First-principles data

Q: What does hybrid DFT (HSE06) give for Ba,Mo-codoped polar orthorhombic HfO₂ (Pca2₁) with 3.12% Ba and 3.12% Mo on the cation sites (stress-free, one quasi-random Hf30BaMoO64 cell, single domain, axis 1 the long one and 3 along the polarization as counted from fluorite) (remark: not checked against measurements; uncertain, as one strain is very soft)?
A: The piezoelectric constant d31 is -44.2 pm/V, the piezoelectric constant d32 is -0.7 pm/V, the piezoelectric constant d15 is -17.0 pm/V and the piezoelectric constant d24 is 3.5 pm/V.